SiO2/Si(001) interface, Si dangling bond (backed by three Si, a centre of the Pb family) near the interface, 0.9 Å into the Si from interface 1, total charge +1, reaction: Si-H + H on an anion → bare Si + H2
functional: HSE06
remark: one path at one site in one model; the H2 is bound to the site; may include a change elsewhere in the stack; the reactants have a lower arrangement; this method missed its lab check
initial-state energy EIS referenced to an isolated neutral DB, H2(g) and a hole at the silicon valence band edge: -0.36 eV

near-interface Si dangling bond with three Si back-bonds at HfO2/Si(001), 0.6 Å into the Si from interface 1, the upper (001) face of Si against HfO2, total charge +1, reaction: among the atoms of Si-H + H on an anion, a step that breaks Si-H and O-H and forms Si-H and O-H
functional: HSE06
remark: one path at one site in one model; the reactants have a lower arrangement; this method missed its lab check
initial-state energy EIS referenced to an isolated neutral DB, H2(g) and a hole at the silicon valence band edge: -1.42 eV

Si4O5N2/Si(001) interface, Si dangling bond (backed by three Si, a model of the Pb1 centre) near the interface, 1.0 Å into the Si from interface 2, total charge +1, reaction: Si-H + H in a bond of the channel → bare Si + H2
functional: r2SCAN
remark: one path at one site in one model; the H2 is bound to the site; the reactants have a lower arrangement; the same calculation in HSE06 missed its lab check
initial-state energy EIS referenced to an isolated neutral DB, H2(g) and a hole at the silicon valence band edge: 0.17 eV

silicon dangling bond with one oxygen and two silicon neighbors close to the interface of a HfO2/SiO2 bilayer on Si(001) (model 2), 0.5 Å into the Si from interface 1, the upper (001) face of Si against SiO2, total charge +1, reaction: Si-H + H in a bond of the channel → bare Si + H2
functional: r2SCAN
remark: one path at one site in one model; the same calculation in HSE06 missed its lab check
initial-state energy EIS referenced to an isolated neutral DB, H2(g) and a hole at the silicon valence band edge: -0.46 eV
transition-state energy relative to the isolated neutral dangling bond, gas-phase H2 and a hole at the Si valence-band maximum: 0.69 eV
final-state energy relative to the isolated neutral dangling bond, gas-phase H2 and a hole at the Si VBM: -0.05 eV

near-interface Si dangling bond with three Si back-bonds at Al2O3/Si(001), 0.9 Å into the Si from interface 1, the upper (001) face of Si against Al2O3, total charge +1, reaction: Si-H + H in a bond of the channel → bare Si + H2
functional: HISS
remark: one path at one site in one model; an end point may not be fully relaxed; the path dips below its start; the same calculation in HSE06 missed its lab check
initial-state energy EIS referenced to an isolated neutral DB, H2(g) and a hole at the silicon valence band edge: -0.31 eV

near-interface Si dangling bond with three Si back-bonds at Si2N2O/Si(001), 1.0 Å into the Si from interface 2, total charge +1, reaction: Si-H + H on an anion → bare Si + H2
functional: r2SCAN
remark: one path at one site in one model; the H2 is bound to the site; the same calculation in HSE06 missed its lab check
initial-state energy EIS referenced to an isolated neutral DB, H2(g) and a hole at the silicon valence band edge: -0.06 eV
transition-state energy relative to the isolated neutral dangling bond, gas-phase H2 and a hole at the Si valence-band maximum: 0.61 eV
final-state energy relative to the isolated neutral dangling bond, gas-phase H2 and a hole at the Si VBM: 0.49 eV